crystal  space group  case  functional  remark  result
In5N2P3  Imm2  [100] axis strained by -2.25%, remaining dimensions unchanged  GGA-PBEsol  -  mean distance to the nearest neighbour 2.299 Å; shortest distance from P to its first shell of neighbours 2.478 Å; longest distance from P to its first shell of neighbours 2.540 Å
BaFe2PAs  I4mm  uniaxial strain ∥ [110]: +3.6%  PET-OMat-S (machine-learned potential)  -  volume 19.5 Å³ per atom
TaNb2W4Al  P4/mmm  -  GGA-PBE  -  density of states within about 0.2 eV of the Fermi level 0.867 states/eV per atom
Au4Ag5Sn3  P3m1  -  SevenNet-l3i5 (machine-learned potential)  without LO-TO splitting  highest zone-center phonon frequency 120 cm⁻¹
Ga2Al2AsP3  Fmm2  uniaxial strain ∥ [010]: +2%  rSCAN  -  hole mass (harmonic mean over directions) 0.267 m_e
tungsten sulfoselenide  -  2D sheet, uniaxially strained by +0.75% along a shortest lattice vector  GGA-PBE  doubtful  ionization potential 5.23 eV
TiSiO4  F-43m  -  GGA-PBEsol  -  bulk modulus 116 GPa
ordered HgBr0.5I0.5  I4mm  biaxial ε_∥ = +2%, (110) plane  LDA  -  hole mass (harmonic mean over directions) 0.470 m_e; energy relative to the unstrained cell 6.415 meV/atom; mean in-plane stress, positive in tension 1.589 GPa
B2 MnNi  Pm-3m  -  r²SCAN  not the ground state  density of states within about 0.4 eV of the Fermi level 0.594 states/eV per atom; largest spin moment on one atom 3.738 μB
TaVO5  P21/m  uniaxial strain ∥ [100]: -1%  r²SCAN  -  energy relative to the unstrained cell 0.961 meV/atom
TbYNi4  F-43m  +1% biaxial strain in the (001) plane  GGA-PBEsol  -  net magnetic moment 1.00 μB per atom
AuInSe2  P3m1  -  GGA-PBE  -  lattice constant a 4.364 Å; density 6.503 g/cm³; mean distance to the nearest neighbour 2.612 Å